First-principles data

| Crystal | System | Method | Remark | log10(r_net / s⁻¹) per site at 150 °C, competing reactions neglected | log10(r_net / s⁻¹) per site at 250 °C, competing reactions neglected | log10(r_net / s⁻¹) per site at 350 °C, competing reactions neglected |
|---|---|---|---|---|---|---|
| a-HfO2 with a surface OH coverage of 6.7 per nm² | reaction O-H* + Hf(NMe2)4 → O-Hf(NMe2)3* + HNMe2 (Hf(NMe2)4 = tetrakis(dimethylamido)hafnium) at a full inhibitor layer of p-toluidine (bound by toluidine + OH* → C7H8N* + H2O; 4.2 per nm²), 1.19 nm² cell, gas at 10 Pa | transition-state theory on r2SCAN+rVV10 | not checked against measurements; from a constrained structure, not a true saddle; one patch of a glass that a learned potential made; the final products' energy is unknown; with estimated vibrations | -67.7 | -55.8 | -47.7 |